Calculated properties

CoSbS (P213) was studied in r2SCAN, where its magnetic moment equals 0.00 μB/atom.
Within r2SCAN, Ni₉SiSb₂ (R3̄m) is found to have a magnetic moment of 0.00 μB/atom.
Within r2SCANh, Ba₈In₈O₁₉ (Cm) is found to have a magnetic moment of 0.00 μB/atom.
BaHo₂PdO₅ (P4/mbm) was studied in r2SCAN (remark: 4f moments left out), where its magnetic moment equals 0.00 μB/atom.
Within HSE06, Sc₃Ga₅O₁₂ (Ia3̄d) is found to have a magnetic moment of 0.00 μB/atom.
Cu₂VO₃(AsO₄) (Cc) was studied in r2SCAN+U, where its magnetic moment equals 0.00 μB/atom.
Within r2SCAN, IrSi₂ (Fm3̄m) is found to have a magnetic moment of 0.00 μB/atom.
CaPdAlSi₂ (I4̄m2) was studied in r2SCAN, where its magnetic moment equals 0.00 μB/atom.
Sc₃InSe₆ (R3) was studied in r2SCAN, where its magnetic moment equals 0.00 μB/atom.
Within r2SCAN, Sr₆MgZr(BO₃)₆ (R3̄) is found to have a magnetic moment of 0.00 μB/atom.
Na2InAlTe4 (I-4) was studied in HSE06, where its magnetic moment equals 0.00 μB/atom.
SO₃ (sulfuric anhydride) (P2₁/c) was studied in r2SCAN+rVV10, where its magnetic moment equals 0.00 μB/atom.
Within r2SCAN, ordered CdSe₀.₅S₀.₅ (P3m1) is found to have a magnetic moment of 0.00 μB/atom.
Th2Zn17-type Sm₂Fe₁₅Al₂ was studied in r2SCAN (remark: 4f moments left out), where its magnetic moment equals 1.94 μB/atom.
TiCoGe (P6̄2m) was studied in r2SCAN, where its magnetic moment equals 0.00 μB/atom.
Within HSE06, MgScAlO₄ (R3m) is found to have a magnetic moment of 0.00 μB/atom.
LiPbCl₃ (Cmc2₁) was studied in HSE06+D3, where its magnetic moment equals 0.00 μB/atom.
Nb₄CoSi (P4/mcc) was studied in PBEsol, where its magnetic moment equals 0.00 μB/atom.
Within HSE06, delafossite LuAgO2 (R-3m) is found to have a magnetic moment of 0.00 μB/atom.
Within r2SCAN+rVV10, Nd₅CuBi₃ (P6₃/mcm) (remark: 4f moments left out; the magnetic order is undecided) is found to have a magnetic moment of 0.10 μB/atom.
Within r2SCAN, BeP₂ (beryllium diphosphide) (C2/c) is found to have a magnetic moment of 0.00 μB/atom.
Li₂CdSnS₄ (I4̄2m) was studied in r2SCAN+rVV10, where its magnetic moment equals 0.00 μB/atom.
Within r2SCAN+rVV10, Ge2TeSe2 (Cc) is found to have a magnetic moment of 0.00 μB/atom.
Mg₃TeO₆ (magnesium orthotellurate) (R3̄) was studied in r2SCAN+rVV10, where its magnetic moment equals 0.00 μB/atom.
Ca₂MnS₃ (Pnma) was studied in r2SCAN+rVV10, where its magnetic moment equals 0.00 μB/atom.
Within LDA, CoRu₃ (P6₃/mmc) is found to have a magnetic moment of 0.00 μB/atom.
δ-aluminum oxide hydroxide (Pmn2₁) was studied in r2SCAN, where its magnetic moment equals 0.00 μB/atom.
Within r2SCAN, La₃Au₈Al₃ (C2/m) is found to have a magnetic moment of 0.00 μB/atom.
Ge₂S (Cmcm) was studied in optB86b-vdW, where its magnetic moment equals 0.00 μB/atom.
Lu2MgSe4 (Fd-3m) was studied in r2SCAN+rVV10, where its magnetic moment equals 0.00 μB/atom.
Within r2SCAN, Ag₂ZnGeTeS₃ (Cm) is found to have a magnetic moment of 0.00 μB/atom.
AuAlTe₂ (I4̄2d) was studied in r2SCAN+rVV10, where its magnetic moment equals 0.00 μB/atom.